Simulation summary

With PBEsol, we obtain for PbBaF$_{6}$ in R-3, #148 (+6.75% shear strain between [1-100] and [0001]) an elastic strain energy of 3.168 meV atom⁻¹ and a σ$_{shear}$ of 1.010 GPa.
With PBEsol, we obtain for MgRbH$_{2}$F in P4/mmm, #123 (+2.25% uniaxial strain along [110]) an elastic strain energy of 1.453 meV atom⁻¹ and a uniaxial tensile stress (negative in compression) of 1.747 GPa.
Calculations on In$_{2}$ScN$_{3}$ in P3m1, #156 (+2% biaxial strain in the (0001) plane, other dimensions held) with r2SCAN yield an elastic strain energy of 11.96 meV atom⁻¹ and an avg. in-plane stress (+ = tension) of 6.328 GPa.
Calculations on zinc-blende HgS (+1.2% shear strain between [110] and [001]) with Stillinger-Weber (force field) yield an elastic strain energy of 0.336 meV atom⁻¹ and a σ$_{shear}$ of 0.346 GPa.